{"formula": "ZrP₂S₆", "sg": "#84", "case": "Sn_P, 1 out of 8", "xc": "DFT-r2SCAN", "substitution energy E_sub [eV]": 1.8}
{"formula": "Mg₂Si", "sg": "#225", "case": "Pb_Mg, 1 out of 16", "xc": "DFT-HSE06", "remark": "doubtful: it includes the strain energy of another functional's geometry", "substitution energy E_sub [eV]": 1.6}
{"formula": "MgVO₃", "sg": "#63", "case": "In_V, 1 out of 6", "xc": "r2SCAN+D3(BJ)-ATM", "substitution energy E_sub [eV]": 4.4}
{"formula": "Nb₆IrNi", "sg": "#200", "case": "Au_Ir, 1 out of 4", "xc": "DFT-PBEsol", "substitution energy E_sub [eV]": 1.3}
{"formula": "ilmenite-type MgGeO3", "sg": "R-3", "case": "In substituting for Mg, 1 in 8", "xc": "rev-vdW-DF2", "remark": "doubtful: it includes the strain energy of another functional's geometry", "substitution energy E_sub [eV]": 4.7}
{"formula": "TiAl₂", "sg": "#141", "case": "Sb_Al (next to 8 Al and 4 Ti), 1 out of 16", "xc": "PET-OMat-S (machine-learned potential)", "substitution energy E_sub [eV]": 1.2}
{"formula": "atokite (Pd₃Sn)", "case": "Cr_Sn, 1 out of 8", "xc": "DFT-r2SCAN", "substitution energy E_sub [eV]": 1.6}
{"formula": "Pd₅HgSe", "sg": "#123", "case": "I_Se, 1 out of 4", "xc": "optPBE-vdW", "remark": "doubtful: it includes the strain energy of another functional's geometry", "substitution energy E_sub [eV]": 1.0}